Within r2SCAN ΔSCF on r2SCAN+rVV10 geometries, a C atom (bonded to H, 2 C and Zr; one of 5 alike) of intact adsorbed ZrCp(NMe2)3 on bare Ru(0001) (coverage 0.99 per nm²) (remark: its lab check passed, but had no case like this; the hole is probably overscreened in this small cell; a charge-transfer final state, so the main line may lie higher) is found to have a C 1s binding energy (referenced to the Fermi level, calibrated to one measured line) of 285.16 eV.
Within harmonic transition-state theory on RPBE//rev-vdW-DF2, the reaction Mo(CH3)I3* → MoI3* + CH3* on Mo(110) (remark: a bond is so stretched that an adsorbate may be little more than its pieces; DFT didn't follow the whole path; the saddle is mainly another motion than the bond's breaking; further bonds break past the saddle) is found to have a log10 k$_{b}$ (s⁻¹ per site, unit coverages) at 300 °C of 2.9.
Within r2SCAN + T-matrix and Boltzmann transport, the Ga vacancy in corundum-type gallium sesquioxide (defect charge -3, conc. 1E20 cm-3, w/o free-carrier scattering, directional avg.) (remark: this method missed its lab check on dopants that give free carriers; the defect's scattering is probably a little low; the change in the bonds probably reaches beyond the atoms calculated; a lower structure may have been missed; this charge state may not be the stable one) is found to have a phonon thermal conductivity at 200 K of 20.0 W/mK, a phonon thermal conductivity at 400 K of 10.0 W/mK and a phonon thermal conductivity at 600 K of 6.83 W/mK.
Within transition-state theory on r2SCAN+rVV10, MoCl5 adsorbed on a full inhibitor layer of octylphosphonic acid (bound by OctPO3H2 + NH2* → PC8H18O3* + NH3; 4.3 per nm²) on amorphous Si$_{3}$N$_{4}$ with 4.3×10¹⁴ cm⁻² NH$_{2}$ and 4.3×10¹⁴ cm⁻² NH (1.16 nm² supercell, gas pressure 10 Pa) (remark: not checked against measurements; one patch of a glass that a learned potential made; the slab has a lower form; with estimated vibrations) is found to have a log10 of the equilibrium fractional coverage by the intact molecule at 400 °C, ignoring reactions of -9.5.
Ti migration by the interstitial mechanism in MoSi2 (I4/mmm) was studied in optB86b-vdW on r2SCAN geometries (remark: not checked against measurements), where its in-plane migration barrier, (001) plane equals 1.11 eV and its migration barrier in all three dimensions equals 2.83 eV.
the reaction SiH2N(CH3)2* → N(CH3)2* + SiH2* on Si-terminated IrSi(011) (axes b < a < c) was studied in harmonic transition-state theory on r2SCAN+rVV10//rev-vdW-DF2 (remark: the same calculation in rev-vdW-DF2 missed its lab check on barriers), where its log10 of the forward rate constant in s⁻¹ at 200 °C equals 7.0, its log10 of the forward rate constant in s⁻¹ at 300 °C equals 8.2, its log10 of the forward rate constant in s⁻¹ at 400 °C equals 9.0 and its log10 k$_{b}$ (s⁻¹ per site, unit coverages) at 300 °C equals 10.0.
thermal ALD of IrAl on Al/Ir-terminated IrAl(110) from Ir(CH2CHCH2)(CO)3, then AlI3, then H2 (doses: 10 Pa for 2 s then 100 Pa for 10 s then 100 Pa for 10 s, with 5 s purges) was studied in a mean-field microkinetic model on rev-vdW-DF2 (worse than guessing on published processes) (remark: this model missed its lab check; growth from the precursor alone may be false; the model has no sink for the precursor's carbon, so any that stays limits growth; by-products leave only because the model's crowding weakens their binding; self-limited growth), where its net Al atom uptake per ALD cycle at 200 °C equals 4.0 atoms/nm², its net Ir atom uptake per ALD cycle at 200 °C equals 4.0 atoms/nm², its net Al atom uptake per ALD cycle at 300 °C equals 4.1 atoms/nm², its net Ir atom uptake per ALD cycle at 300 °C equals 4.1 atoms/nm², its net Al atom uptake per ALD cycle at 400 °C equals 23 atoms/nm² and its net Ir atom uptake per ALD cycle at 400 °C equals 23 atoms/nm².
atomic F adsorbed on hydroxylated monoclinic HfO2(-111), with 2.3 terminal OH and 2.3 bridging OH per nm² (coverage 0.76 per nm²) was studied in RPBE-D3//r2SCAN+rVV10 (remark: not checked against measurements), where its adsorption energy, defined as E(adsorbate/surface) − E(surface) − E(free adsorbate) equals -2.59 eV and its E$_{ads}$ (vs. ½ F$_{2}$) equals -1.61 eV.
Mg substituting for Al at the 180° domain wall on (21$\bar{3}$0) in wurtzite AlN (IDB* wall with kinks 2½ cells apart that move as it steps, under +2% biaxial strain transverse to the polar axis, one defect of charge -1 per 82 Å² of wall) was studied in HSE06 on r2SCAN+rVV10 geometries (remark: not checked against measurements; uncorrected for its images' field, which can attract the wall), where its migration barrier for the domain-wall step through the defect, easier direction equals 0.708 eV, its harder-direction activation barrier for a domain-wall step across the defect equals 0.714 eV, its maximum cumulative energy rise as the domain wall passes the defect, easier direction equals 0.923 eV and its overall activation energy for the domain wall to cross the defect, harder direction equals 0.994 eV.
Within r2SCAN+rVV10, a free-standing (100) film of 8 cation layers cut from anatase (I41/amd) TiO2 (2×1 cell, with 4 × (O replaced by NH) on each face per 72 Å² cell) (remark: not checked against measurements) is found to have a mean cation q$_{Bader}$ (cation layer 1 from the surface, two-face average) of 2.21 e, a mean cation q$_{Bader}$ (cation layer 2 from the surface, two-face average) of 2.32 e, a mean cation q$_{Bader}$ (cation layer 3 from the surface, two-face average) of 2.35 e and a mean cation q$_{Bader}$ (cation layer 4 from the surface, two-face average) of 2.36 e.
Interstitial B in Al3Sc (Pm-3m) (most stable site, B next to 4 Al and 2 Sc, B taken from B2H6 with release of H2) was studied in r²SCAN (remark: not checked against measurements), where its solution energy E$_{sol}$ excluding zero-point energy equals 1.68 eV and its solution energy E$_{sol}$ including zero-point energy equals 1.36 eV.
An O atom (bonded to 1 In, 1 Ga and 2 Zn; 3.76 Å from the defect) at interstitial H (charge -1; as a hydroxyl; nearest metals Zn at 2.3 Å, Zn at 2.5 Å, In at 2.8 Å, In at 2.8 Å and Zn at 2.9 Å) in amorphous indium gallium zinc oxide with an atomic ratio of In:Ga:Zn = 3:1:2 was studied in r²SCAN (remark: not checked against measurements; a learned potential made the glass; it may ionize in a larger cell; metals trap two of the electrons, and in HSE06 such forms are almost never as stable as charge +1; without the cell's charged background, about 0.2 eV higher per unit of positive charge; with the core hole its sign may differ), where its initial-state O 1s core-level binding energy shift relative to the O average in the defect-free film equals 0.11 eV and its initial-state oxygen 1s core-electron binding energy minus that of the same atom without the defect equals -0.14 eV.
Within r²SCAN, a N interstitial ($\mathrm{N_{i}}$) in rock-salt titanium(IV) carbide (ground-state configuration along the migration path) (remark: a rival form or path lies close; not checked against measurements) is found to have a defect relaxation volume of 6.3 Å^3.
Within r2SCAN on HSE06 geometries, a F–F defect pair ($\mathrm{F_{i}}$–$\mathrm{F_{i}}$) in indium gallium zinc oxide (P2/m) (Ga and Zn ordered in rows, charge -1, spin 1/2, about Cs symmetry, nucleus: In with 6 O at 2.15 to 2.24 Å, 4.58 Å from the atom with the most spin, mean of 2 alike) (remark: this charge is never the stable one) is found to have a ¹¹⁵In nuclear quadrupole coupling constant of 159 MHz and a Voronoi atomic spin population ρ of 0.001 electrons.
the gas-phase dissociation Ir(NH2)3 → Ir(NH2)2 + NH2 was studied in B2GP-PLYP-D3(BJ)//ωB97X-D3(BJ) (remark: not checked against measurements; includes a large, rough spin-orbit shift), where its bond dissociation energy D_0 equals 3.49 eV.
C on Si's site next to a vacancy of Si in 4H-SiC (P63mc) (4H polytype, charge -1, spin 3/2, on the hexagonal site of Si and the quasi-cubic site of Si, about Cs symmetry, nucleus: C with 1 C at 1.69 Å and 3 Si at 1.93 to 1.94 Å, 2.73 Å from the atom with the most spin) was studied in PBEsol on HSE06 geometries, where its isotropic HFCC for ¹³C equals 13.2 MHz, its dipolar ¹³C hyperfine coupling constant T (A∥ = a$_{iso}$ + 2T) equals -0.93 MHz and its Voronoi atomic spin population ρ equals 0.074 electrons.